Calculated properties

Compound  Space group  Case  Functional  Remark  Result
AlH3(N(CH3)3) on Ru(0001) with 5.9 Cl nm⁻² preadsorbed  -  1.02 nm² cell  rev-vdW-DF2  -  shortest Al-Ru distance (adsorbate Al, surface Ru) 2.47 angstrom; shortest H-Ru distance (adsorbate H, surface Ru) 1.70 angstrom; internal Al-N bond length of the adsorbate 1.99 angstrom; internal C-N bond length of the adsorbate 1.49 angstrom; maximum Al–H bond distance in the adsorbate 1.87 angstrom
monoclinic zirconia  P21/c, #14  complex formed by an O monovacancy and Cl at the O position, charge +2, spin 1/2, on the O site with 3 Zr at a mean 2.09 Å and the O site with 3 Zr at a mean 2.09 Å, about C1 symmetry, nucleus: Zr with 6 O at 2.03 to 2.28 Å, 3.48 Å from the atom with the most spin  r2SCAN on HSE06 geometries  hardly checked against measurements for such a metal; much of the isotropic part may be the PAW potential's error; the isotropic part is numerically unsure by about 3 MHz; the orbital term is left out, and may be large; the isotropic part lacks core polarization; in a test radical the isotropic part was over 25% off the all-electron value  isotropic ⁹¹Zr HFCC -53.5 MHz
bare Co(0001)  -  band of the Mo-Cl stretch of Cl bonded to Co and Mo (mixed with the symmetric Co-O stretch of O bonded to two Co and Mo; 2 modes per cell) at the reacting site after the step MoO2Cl2 → MoOCl2* + O*, 0.8 nm² cell  PBEsol  such values missed their lab check in r2SCAN+rVV10; the product may have lower forms  ω_harm (intensity-weighted mean) 331 cm-1
disilicon dinitride oxide (Si2N2O)  -  primary knock-on nitrogen atom, sinoite structure, axes c < b < a, bonded to 3 Si, 200-atom cell at 0 K, kicked along [-0.82 0.89 1], 38° from pointing at a bonded neighbour, on a line that passes 1.0 Å from the O atom 2.5 Å ahead, one trajectory after a recoil of 20.6 eV  HSE06 on r2SCAN geometries  not checked against measurements  stored energy of the relaxed damage 10.60 eV
cleavage of the SiH2-Si backbond by HF2⁻ in water on an edge of the H-capped Si10 cage model of Si(100)  -  3 further explicit waters, etchant at 1 mol/L, associative path  ωB97M-V/SMD//B3LYP-D4  this method missed its lab check; the change with temperature is unreliable; rough, as its top isn't a saddle; B3LYP-D4 and ωB97M-V disagree, so the saddle may be misplaced  per-bond log10 TST rate (rate in s⁻¹) for 1 M etchant at T = 80 °C -1.7
gaseous Zr(NHMe)(NMe2)3  -  name: tris(dimethylamido)(methylamido)zirconium  ωB97M-V without VV10//ωB97X-D3(BJ)  not checked against measurements  average static electronic dipole polarizability 25.8 Å^3
cleavage by HF of the Si–N bond of Si(SiH3)2(NH2)–NHSiH3, a silicon-rich silicon nitride cluster, in aqueous medium  -  3 further explicit waters, etchant at 1 mol/L, associative path  ωB97M-V/SMD//B3LYP-D4  this method missed its lab check; probably overstates the barrier, as another protonated group would leave first; a lower path may exist; ωB97M-V's Si-N barriers are far below those from measured etch rates  gas-phase electronic term ΔE‡_gas of the Gibbs energy of activation at 25 °C 65.4 kJ mol⁻¹; continuum solvation correction ΔΔG_solv to the free-energy barrier at 25 °C 14.4 kJ mol⁻¹; zero-point energy contribution to the Gibbs free energy of activation at 25 °C -11.2 kJ mol⁻¹; finite-temperature enthalpy correction to the Gibbs free energy barrier (without ZPVE) at 25 °C -4.1 kJ mol⁻¹; −TΔ‡S (25 °C) 7.5 kJ mol⁻¹
sphalerite (zinc sulfide)  -  N at the S position, net spin 1 μB at charge 0 and 0 μB at charge -1  HSE06  one vibration describes it poorly; such values missed their lab check  effective phonon energy ħΩ in charge state 0, along the 0/-1 configuration coordinate 10 meV; Huang–Rhys factor S for relaxation in charge state -1 from the geometry of charge state 0 49; effective phonon energy ħΩ in charge state -1, along the 0/-1 configuration coordinate 38 meV; emission FWHM at 0 K for electron capture in charge state 0 0.34 eV
perovskite compound PbTiO3  -  (110) film at -2% biaxial strain, space group Pm, pseudocubic axes a ≤ b, single domain at 0 K and fixed strain  LDA  the same calculation in r2SCAN+rVV10 missed its lab check; the cell is polar, so this may be a frozen ferroelectric's response; one mode may be slightly unstable  through-thickness large-signal dielectric constant κ for a ±1 MV/cm field swing 44.3; P_ind normal to the film (E = 1 MV/cm, stiffer sense) 3.54 μC cm⁻²; stored energy density U (E = 1 MV/cm, out of plane, stiffer polarity) 1.73 J/cm³
single S adatom on clean RuAl(110)  -  -  rev-vdW-DF2  the same calculation in r2SCAN+rVV10 missed its lab check on barriers  minimum activation energy for surface diffusion by hopping 0.703 eV
Ca-substituted GaAs (F-43m, 3.12% Ca occupancy on the Ga site, 6.9×10²⁰ cm⁻³)  -  periodic array of neutral dopants, at the undoped r2SCAN lattice, no spin-orbit coupling  TASK on r2SCAN geometries  the same calculation in HSE06 missed its lab check  optical band gap widening 0.322 eV
diffusion of the pair of substitutional Cl and a vacancy on Ti sites along the (011) twin boundary in C54 TiSi2  -  with a the shortest axis and c the longest  r²SCAN  not checked against measurements; the defect's lowest form includes an antisite, and might come apart; a path might leave an antisite behind  activation energy for migration along [100] 3.67 eV; lowest activation energy for migration along the boundary minus that in the bulk -0.55 eV; migration barrier in the easiest direction minus the bulk's, plus the segregation energy -1.38 eV
gaseous Hf(SH)2  -  name: bis(sulfanyl)hafnium  binary-encounter-Bethe (BEB) theory on G0W0 levels//ωB97X-D3(BJ)  not checked against measurements  Maxwellian EII rate coefficient at kT_e = 2 eV 1.3e-15 m³/s; Maxwellian EII rate coefficient at kT_e = 3 eV 7.4e-15 m³/s; Maxwellian EII rate coefficient at kT_e = 5 eV 3.5e-14 m³/s; Maxwellian EII rate coefficient at kT_e = 10 eV 1.4e-13 m³/s
TiO2(101) (anatase, clean surface)  -  C atom (bonded to 3 H and N; one of 2 alike) of intact adsorbed SiMe3(NMe2), coverage 0.86 per nm²  HSE06 ΔSCF on r2SCAN+rVV10 geometries  not checked against measurements  C 1s core-level shift relative to C bonded to 3 H and one N in gas-phase SiMe3(NMe2) -0.55 eV
O diffusion along the Σ9 (221)[1-10] symmetric tilt grain boundary in fcc Cu  -  -  PBEsol  the same calculation in r2SCAN missed its lab check  energy of O in the substitutional position above its ground-state configuration there 0.28 eV; interstitial O energy relative to the most stable O site there 0.00 eV
model 2 of the a-SiO2/a-InGaZnO4 interface with a nearby oxygen vacancy  -  6.6 Å into the amorphous InGaZnO4 from interface 1  HSE06  one site in one model; one charge is only metastable; the defect moves or rebonds away from this site; a lower structure may be missing; this method missed its lab check  (+2/+1) charge transition level above the VBM of amorphous InGaZnO4 5.63 eV; (+2/0) charge transition level above the VBM of amorphous InGaZnO4 3.80 eV